Calculated properties

DFT-r2SCAN run on Bi at the Σ13 symmetric tilt grain boundary of fcc Cu with boundary plane (431) and tilt axis [-111], solute swapped for a Cu atom 1.6 Å from the plane of the boundary, one per 0.98 nm² of boundary area (remark: this method missed its lab check) finished: segregation energy from a substitutional site in bulk Cu (negative if bound) = -1.19 eV
DFT-r2SCAN run on interfacial V in the Cu(111)/N-TiN(111) coincidence interface (N-terminated TiN), 1 solute per 0.66 nm², 4:3 surface unit cell match, twist angle 30°, TiN strain -2.4% and -2.4% (remark: not checked against measurements; an idealized interface, with no sites tried inside the TiN; the two sides sheared, so it depends on the coverage) finished: segregation energy from a substitutional site in bulk Cu (negative if bound) (most stable site) = -2.06 eV
DFT-r2SCAN run on Y at the coincidence heterointerface formed by Ta-terminated trigonal Ta2N(0001) and Cu(111), 1 solute per 0.72 nm², 13:9 surface unit cell match, twist angle 13.9°, Ta2N strain -1.2% and -1.2% (remark: not checked against measurements; an idealized interface, with no sites tried inside the Ta2N) finished: segregation energy from a substitutional site in bulk Cu (negative if bound) (most stable site) = -0.29 eV
DFT-r2SCAN run on Hf at the coincidence interface of Cu(111) with Al-terminated α-Al2O3(0001), substituting on the most open Cu site, one solute atom per 0.72 nm², matched at 13:4 surface cells, rotated by 13.9°, Al2O3 strained by -4.2% and -4.2% (remark: not checked against measurements; an idealized interface, with no sites tried inside the Al2O3; the cell's two interfaces act on each other across the thin layer; the solute relaxes over 1 Å off that site) finished: segregation energy from a substitutional site in bulk Cu (negative if bound) = -2.18 eV